Calculated properties

Task: estimate the LAK on r²SCAN geometries result for an O atom (bonded to 3 Ga; 2.73 Å from the defect) at an O vacancy holding two H (charge +2; as one H on metal and a hydroxyl; the missing O was bonded to 1 In and 2 Ga; nearest metals Ga at 1.7 Å, In at 2.2 Å, Ga at 2.5 Å, Zn at 3.0 Å and Ga at 3.5 Å) in low-density amorphous InGaZnO<sub>4</sub> (5.53 g/cm³) (remark: such values missed their lab check; a learned potential made the glass).
Answer: quadrupole coupling C_Q of ¹⁷O 4.49 MHz